Within PBEsol (partly with r2SCAN force constants) + T-matrix and Boltzmann transport, B substituting for Si (B_Si) in 3C-silicon carbide (charge -1, no free-carrier scattering, 1e20 defects/cm³) (remark: the same calculation in r2SCAN missed its lab check on dopants that give free carriers; the defect's scattering is probably a little low) is found to have a decrease in the lattice contribution to the thermal conductivity at 300 K of 19 % and an excess thermal resistivity at 300 K of 0.48 m K/kW. Within PBEsol (partly with r2SCAN force constants) + T-matrix and Boltzmann transport, Ca at a substitutional site (Ca_C) in C (carbon) (Fd3̄m) (charge -2, no free-carrier scattering, 1e20 defects/cm³) (remark: the same calculation in r2SCAN missed its lab check on dopants that give free carriers; from a small supercell, whose images affect the defect strongly) is found to have a decrease in the lattice contribution to the thermal conductivity at 300 K of 80 % and an excess thermal resistivity at 300 K of 1.7 m K/kW.